First-principles data

PBE+U gives CrSnNbO6 in R3 a volume of 13.7 A^3/atom. revTPSS gives InAlN2 in R3m (ε_[0001] = +1.6%, uniaxial) a strain energy per atom of 2.870 meV per atom and a tension-positive uniaxial stress of 4.762 GPa. GGA-PBEsol gives KAuS in Cmcm (-2.4% axial strain along [001] at fixed cross-section) a conduction-band effective mass of 0.42 m_0. GGA-PBE gives HfNbSi2O8 in P2 a formation energy per atom of -2.67 eV atom⁻¹. r2SCAN+rVV10+SOC predicts that MgCdPb2O4 in I4mm (ε_biax = +1.6% in the (001) plane) has a conduction-band effective mass of 0.38 m_0. HSE06@PBE predicts that cubic HfO2 has a calculated E_g of 5.63 eV. When HfO2 (monoclinic, P21/c) is measured, the band gap is 5.7 eV. PBE+U predicts that Cs2CrV4O13 in Cm has a formation energy per atom of -2.31 eV atom⁻¹. PBE+D3(BJ) predicts that MgAl2N2F2 in F-43m has a calculated E_g of 1.01 eV. PET-OMat-S+D3(BJ) (machine-learned potential) predicts that Sn3N4 in P31c (remark: without LO-TO splitting) has a top zone-centre optical mode of 750 cm-1. HSE predicts that MoSn2 in P6222 (remark: doubtful: the step to a band edge, which was taken from another method's bands, may not hold here) has a calculated E_g of 0.80 eV. GGA-PBEsol predicts that In2SbAlN4 in I-4 (remark: doubtful: the cell is unstable against strain in DFT) has a C11 of 175.3 GPa, a C12 of 112.5 GPa, a C13 of 114.4 GPa, a C33 of 176.4 GPa and a C44 of -464.4 GPa. r²SCAN predicts that VPbS2 in P63/mmc (-1% biaxial strain in the (11-20) plane) has a strain perpendicular to the (11-20) plane of 0.445 %.